## tetragonal ZrPdIn5 (P4/mmm)
r2SCAN results
volume per atom: 22.2 Å³ per atom